CCSD(T)//ωB97X-D3(BJ) run on gas-phase ion-pair formation e⁻ + SiHEt → SiH⁻ + C2H5⁺ + e⁻ (remark: not checked against measurements) finished: thermochemical onset at 0 K = 9.76 eV
binary-encounter-Bethe (BEB) theory on Hartree-Fock orbitals with an ωB97M-V threshold run on gaseous GaHEt, name: ethylhydridogallium (remark: not checked against measurements) finished: total cross section for ionization by electron impact at 8 eV = 0.133 Å², total cross section for ionization by electron impact at 10 eV = 0.501 Å², total cross section for ionization by electron impact at 12 eV = 1.02 Å², total cross section for ionization by electron impact at 15 eV = 1.98 Å², total cross section for ionization by electron impact at 20 eV = 4.10 Å², total cross section for ionization by electron impact at 30 eV = 6.93 Å²
LAK on r²SCAN geometries run on InGaZnO4 quenched into the amorphous state at 3 K ps⁻¹, O atom (bonded to 2 Ga and 2 Zn; 3.22 Å from the defect) at an O vacancy (charge +2; the missing O was bonded to 2 In, 1 Ga and 1 Zn; nearest metals In at 2.3 Å, Zn at 2.4 Å, In at 2.4 Å, Ga at 2.7 Å and Zn at 3.2 Å) (remark: such values missed their lab check; a learned potential made the glass) finished: ¹⁷O quadrupole coupling constant (C_Q) = 1.86 MHz
DD-PBE0 on r²SCAN geometries run on added Ga atom in a-Si4O5N2, averaged over the lowest-energy site in each cell (remark: not checked against measurements; a learned potential made the glass; charge or spin leaves the guest in some cells) finished: E(2+/3+) - E_VBM = 1.64 eV, E(+/2+) - E_VBM = 1.99 eV
ωB97M-V//r²SCAN+rVV10 run on dried non-crystalline SiO2 featuring exposed, strained Si sites and free OH groups at an areal density of 1.4 nm⁻², reaction O-H* + GeH4 → O-GeH3* + H2, cell footprint 1.45 nm² (remark: r2SCAN+rVV10 missed its lab check on barriers; one patch of a glass that a learned potential made; the slab has a lower form) finished: activation barrier from the adsorbed state = 2.06 eV, apparent barrier (transition state vs. separated reactants) = 1.71 eV
transition-state theory on HSE06-D3(BJ)//r²SCAN+rVV10 run on Si0.5Ge0.5(100)-(2×1), with one H on each dimer atom, reaction Ge-H* + SiH2Cl2 → Ge-Cl* + SiH3Cl, 1.22 nm² cell, gas at 10 Pa (remark: not checked against measurements; one random arrangement of the alloy) finished: log10[k_des(product) (s⁻¹)] at 250 °C = 13.0
RPBE on rescaled r²SCAN geometries run on cubic Cu in Fm-3m, no. 225, F-P complex formed by replacing two Cu atoms with one F and one P, separated by 3.93 Å, their lattice sites by 4.37 Å, 2 host atoms adjacent to both, 108-site supercell (remark: the same calculation in r2SCAN missed its lab check on indium's pairs in Cu and Ag) finished: binding energy E_b (positive values indicate an attractive interaction) = -0.004 eV
ωB97M-V/C-PCM//B3LYP-D4 run on aqueous cleavage of the Ge-Ge bond of GeH3-GeH3 (a cluster model of germanium) by F⁻, direct reaction in 1 M etchant without forming an adduct, 3 extra explicit solvent waters (remark: this method missed its lab check; the change with temperature is unreliable; ωB97M-V's barriers for Ge and SiGe are far above those from measured etch rates) finished: log10 of the Eyring rate constant per bond (s⁻¹) at 80 °C and 1 M etchant = -9.6